Ti4ZnInO2 (P-6m2), Sn substituting for Ti (site 1 of 2), 1 in 16 / DFT-PBEsol / density of states within about 0.4 eV of the Fermi energy: 0.634 states/eV per atom
Bi2Ca2Te3SeBr2 (Cm) / DFT-PBEsol / computed E_gap: 1.35 eV
MnFeHfSi2 (I-4m2), (100) surface, 7.4 Å film / DFT (r2SCAN) (remark: doubtful: it includes the strain energy of another functional's geometry) / surface formation energy: 2.43 J/m^2
copper zinc tin sulfide (Cu2ZnSnS4) (I-4), rhodium substitutional on zinc (Rh_Zn), substitution level 1/4 / DFT-PBEsol (remark: doubtful) / total spin moment ms of the cell: 0.107 μ_B / maximum spin magnetic moment on a single atom: 0.045 μ_B
InZnRhSr (R3m), platinum substitutional on rhodium (Pt_Rh), substitution level 1/8 / r²SCAN+SOC / density of states within about 0.4 eV of the Fermi energy: 0.518 states/eV per atom
Cu5CoTi6 (Cmm2), (0 1 0) face, 19.4 Å thin film / r²SCAN+rVV10 / density of states within about 0.2 eV of the Fermi energy: 0.657 states/eV per atom
YAlGeO5 (Pbam) / hybrid DFT (HSE06) / computed widest gap in the density of states around EF: 6.030 eV / computed electronic gap between occupied and empty levels: 6.030 eV
Sn7Ir5 (I4mm), aluminum substitutional on tin (Al_Sn) (site 2 of 3), substitution level 1/21 / DFT (r2SCAN) / density of states within about 0.4 eV of the Fermi energy: 0.364 states/eV per atom